First-principles data

intermetallic RhPtGa (Pnma, #62) | r2SCAN | density of states at the Fermi level with spin-orbit coupling: 0.61 per eV per atom
Ba2Pd3 (Cmce) | r2SCAN | rigidity modulus: 17.9 GPa | Young's modulus (Y): 48.7 GPa | Poisson ratio: 0.36 | ρ: 7.75 g/cm^3 | bulk modulus of elasticity: 56.6 GPa | universal anisotropy index A^U: 0.80
intermetallic La₂NiAgZn (P2₁/m, #11) | r2SCAN | absorption cross section per unit volume of a small sphere in water from 400 to 700 nm: 20 μm²/μm³ | absorption cross section per unit volume of a small sphere in water from 700 to 1350 nm: 5.4 μm²/μm³
Ca2NiSn2 (Pmmn) | r2SCAN | Ca 3d projected DOS at the Fermi level (states/eV per Ca atom): 0.32 | Ni 3d projected DOS at the Fermi level (states/eV per Ni atom): 0.56 | Sn 5s projected DOS at the Fermi level (states/eV per Sn atom): 0.027 | Sn 5p projected DOS at the Fermi level (states/eV per Sn atom): 0.47
intermetallic MoMn₂ (Fd3̄m, #227) | r2SCAN | net magnetization: 0.00 μ_B/atom
rubidium tungsten fluoride (Rb₃WF₈) (Cmc2₁, #36) | r²SCAN+U | net magnetization: 0.08 μ_B/atom
LiIrTeO₆ (P3̄1c, #163) | r2SCAN | Ir-site μ_spin magnitude (incl. SOC): 0.70 μ_B
intermetallic Ta₂MnAl₃ (R3̄m, #166) | r2SCAN | theoretical E_g: 0.00 eV
Ba3Ga2Si4 (C2/m) | r2SCAN | worst-axis ρ_0λ: 67.2 ×10⁻¹⁶ Ω m²
SmB2C2 (P4/mbm) | r2SCAN | rigidity modulus: 133 GPa | Young's modulus (Y): 321 GPa | Poisson ratio: 0.21 | ρ: 6.08 g/cm^3 | bulk modulus of elasticity: 163 GPa | universal anisotropy index A^U: 0.76
potassium strontium rhodium oxide (KSr₃RhO₆) (R3̄c, #167) | r2SCAN | rigidity modulus: 47.0 GPa | Young's modulus (Y): 119 GPa | Poisson ratio: 0.27 | ρ: 5.12 g/cm^3 | bulk modulus of elasticity: 85.8 GPa | universal anisotropy index A^U: 0.06
titanium tungsten carbide (TiWC₂) (R3̄m, #166) | r2SCAN | Ti-site V_zz: 1.86 ×10²¹ V/m² | (V_xx − V_yy)/V_zz at the Ti site: 0.00 | Ti quadrupolar coupling magnitude: 11.1 MHz | frequency of the uppermost Ti NQR line: 2.38 MHz | W-site V_zz: -11.8 ×10²¹ V/m² | (V_xx − V_yy)/V_zz at the W site: 0.00